ordered HgS0.75Se0.25 (space group Cm) | HISS | mean atomic volume 26.2 Å3/atom